DFT results

We ran linear response in r²SCAN on Pd3LiH4 (Pbam) and found that its λep is 0.94.
We ran a symmetry test for piezoelectricity on NaK2PO4 (Pnma) and found that its max. k_t² is 0.0 %, its largest d33 over all crystal orientations is 0.0 pC/N, its unsigned longitudinal piezoelectric modulus d in the c direction is 0.0 pC/N, its e33,max is 0.00 C/m2, its largest thin-film transverse piezoelectric coefficient e31,f is 0.00 C/m2 and its largest g33 over all crystal orientations is 0.0 mV m/N.
When Zn5OS4 (I-4) (carriers: holes) is calculated with PBEsol, with HSE06's band energies, the μp along the axis of maximum hole mobility, from full matrix elements is 30 cm²/Vs, the hole mobility perpendicular to the c axis in a tetragonal, trigonal or hexagonal crystal is 30 cm²/Vs, the c-axis hole mobility (tetragonal, trigonal or hexagonal crystal) is 28 cm²/Vs, the weighted hole mobility μ(m*_DOS/me)^(3/2) is 55 cm²/Vs, the momentum scattering time of holes is 19 fs and the absolute value of the Seebeck coefficient S at p = 10¹⁸ cm⁻³ (p-type, same model) is 540 μV K⁻¹.
When Be12SiB6 (P3m1) is calculated with GGA-PBEsol, the magnetic moment is 0.00 μB per atom.
When Ga5AuBe10Cu4S20 (I-4) is calculated with r²SCAN, the magnetic moment is 0.00 μB per atom.
We ran PBEsol with the coupling to phonons on Nb2B2C (R-3m) and found that its electronic heat capacity coefficient γel is 8.61 mJ/(mol K²).
When Hf2OsRh (P4/mmm) is calculated with r²SCAN, the D_calc is 15.83 g/cm³, the cohesive energy (E_coh) is 7.43 eV atom⁻¹ and the electronic DOS g(EF) is 0.601 per eV per atom.
We ran HSE06 with spin-orbit coupling where it matters, over all directions on CaScZnGaAs2O2 (R3m) (carriers: electrons) and found that its effective mass of electrons is 0.45 mₑ.